Calculated properties

We ran GGA-PBEsol on CsAlSi (No. 194) and found that its shear modulus (Hill average) is 21.88 GPa, its Young's modulus (Hill average) is 53.61 GPa, its elastic constant C11 is 92.17 GPa, its elastic constant C12 is 30.18 GPa, its elastic constant C13 is 4.64 GPa and its elastic constant C33 is 50.83 GPa.

When Ga4Al3N7 (No. 160) is calculated with PET-OMat-S (machine-learned potential), the shear modulus (Hill average) is 153.9 GPa, the Young's modulus (Hill average) is 372.4 GPa, the elastic constant C11 is 472.2 GPa, the elastic constant C12 is 108.6 GPa, the elastic constant C13 is 60.67 GPa and the elastic constant C33 is 518.9 GPa.